Computed values

Task: estimate the DFT (PBE) result for a GaAl2P3(1 0 0) slab in I-4m2 (5.8 Å thin film).
Answer: avg. NN distance rNN 2.356 angstrom, film thickness (nucleus to nucleus) 4.313 angstrom and smallest interatomic separation 2.332 angstrom

Task: estimate the r2SCAN meta-GGA result for Ce2IrFeSi2 in P-4m2 (remark: doubtful).
Answer: calculated bandgap energy 0.00 eV

In experiments on WTe2 (orthorhombic, Pmn21), the density is 9.43 g/cm³ (298 K).
Task: estimate the rev-vdW-DF2 result for 2H-tungsten(IV) telluride.
Answer: unit-cell edge length a 3.550 angstrom, cell length c 14.12 angstrom, density 9.466 g/cm^3, avg. NN distance rNN 2.743 angstrom and mean layer spacing 7.058 angstrom

Task: estimate the DFT (PBEsol) result for the (11-20) surface of TlBiSeTe in R3m (4.4 Å film).
Answer: E_vac − E_CBM 3.57 eV

Q: What does DFT (PBEsol) give for an ordered GeS0.5Te0.5(0 1 0) slab in Cm (9.9 Å thin film)?
A: The E_vac − E_CBM is 4.17 eV.

Q: What does DFT (PBEsol) give for the point defect N_O in disilver oxide (Ag2O) in P42/nnm (25% N-doped, under -0.8% (001) epitaxial strain)?
A: The unit-cell edge length a is 4.666 angstrom, the ⟨dNN⟩ (dopant site, 4-fold coordination) is 1.993 angstrom and the relative variation of the volume per atom is -1.862 %.

Task: estimate the DFT-LDA result for the neutral point defect Sb_Al (next to 3 As and 1 Sb) in ordered AlAs0.5Sb0.5 in R3m (28-site supercell, all Δμ = 0 relative to the elemental phases) (remark: doubtful: it includes the strain energy of another functional's geometry).
Answer: formation energy E_f 1.55 eV

Task: estimate the rSCAN result for the point defect C_N in trigermanium tetranitride (Ge3N4) in I-43d (1 out of 16).
Answer: total magnetic moment per cell 1 μ_B and maximum site-projected spin moment 0.269 μ_B

Task: estimate the DFT (PBEsol) result for an YScInN3(0 1 0) slab in Imm2 (7.0 Å thin film).
Answer: valence band maximum below the vacuum level 3.92 eV

Q: What does DFT (PBE) give for ordered KAu4Sn0.5Ge1.5 in Fmm2?
A: The density of states N(E) averaged over approximately EF ± 0.4 eV is 0.326 states/eV per atom.

Q: What does r2SCAN+D4 give for Na3LiH4 in Pm-3m?
A: The formation enthalpy is -0.32 eV/atom.

Task: estimate the DFT-LDA result for the (010) surface of Al2GeSiO7 in Cm (3.9 Å film).
Answer: E_vac − E_CBM 4.82 eV

Task: estimate the DFT (PBE) result for the neutral point defect H_i in zinc-blende carborundum (54-site supercell, μ_C at the C-rich limit).
Answer: formation energy E_f 2.59 eV

Q: What does DFT-LDA give for the (11-20) surface of calcium zirconium trioxide (CaZrO3) in P3m1 (5.3 Å thin film)?
A: The valence band maximum below the vacuum level is 5.41 eV.

Task: estimate the DFT (PBE) result for the neutral point defect V_Ga (site 6 of 6) in Ga6P5As in Cm (36-site supercell, all Δμ = 0 relative to the elemental phases).
Answer: formation energy E_f 2.79 eV

Q: What does PET-OMat-S (machine-learned potential) give for ordered Ga0.6Al0.4P0.2As0.8 in Cm?
A: The θD^el is 357.9 K.